Simulation summary

## Ag$_{8}$Ir$_{8}$O$_{27}$ [R3m]
DFT (r2SCAN) results
remark: the magnetic order is undecided
total magnetic moment per atom: 0.04 Bohr magnetons per atom